First-principles data

Calculations on a neutral Ga atom on Si's site in H-covered Si(110) (1.25 nm² cell) with HSE06-D3(BJ)//r2SCAN+rVV10 (remark: r2SCAN+rVV10 missed its lab check; its electronic state is in doubt) yield a segregation energy from the sixth atomic layer to the top atomic layer (negative if favourable) of 0.41 eV, a segregation energy from the sixth atomic layer to the second atomic layer (negative if favourable) of 0.09 eV, a segregation energy from the sixth atomic layer to the third atomic layer (negative if favourable) of 0.03 eV, a segregation energy from the sixth atomic layer to the fourth atomic layer (negative if favourable) of 0.00 eV and a segregation energy from the sixth atomic layer to the top atomic layer, with that site's H gone to the gas as ½ H2 (negative if favourable) of -0.41 eV.